DFT results

formula; symmetry; system; theory; remark; εs; experiment
ZnSnF6; R-3; +3% biaxial strain in the (0001) plane; DFT-PBEsol; -; 6; -
Ga6InP7; Imm2; +0.8% (001) biaxial strain; DFT-r2SCAN; -; 12; -
Mg2GeO4; Cmc21; -; DFT-r2SCAN; -; 18; -
ZrBaN2; P4/nmm; under 12 GPa pressure; DFT-PBEsol; doubtful; 28; -
dolomite-type BaB2SnO6; -; ε_biax = -1.5% in the (0001) plane, all other strains zero; DFT-PBEsol; -; 11; unstrained BaB2SnO6 (dolomite type, R-3): static permittivity 8.5 (ceramic, at 1 MHz)
CsGeTeS2; P1; -; DFT-PBEsol; doubtful; 12; -
Ti2CN4; P-3m1; -; DFT-PBEsol; -; 30; -
AlGa2InAs4; Cm; -; DFT-r2SCAN; doubtful; 13; -
CdCa3O4; Pmmm; -0.5% (001) biaxial strain; DFT-PBEsol; -; 16; -
NaK2N9; C2/m; -; DFT-PBEsol; -; 5; -
PbMg2SeTe2; Cm; -; DFT-r2SCAN; -; 9; -
NaBa4CuC2O10; I-42m; at 3 GPa; DFT-r2SCAN; -; 12; -
Fr2NaScBr2Cl4; I4/mmm; on the lattice of Fr2AgScBr2Cl4; DFT-r2SCAN; -; 7; -
AlLiNaKH6; F-43m; -; DFT-PBEsol; -; 12; -
CaSiSeO6; P312; on the lattice of CaGeSeO6; DFT-PBEsol; -; 11; -
Ga2MgGeN4; I-42m; -; DFT-PBEsol; -; 10; -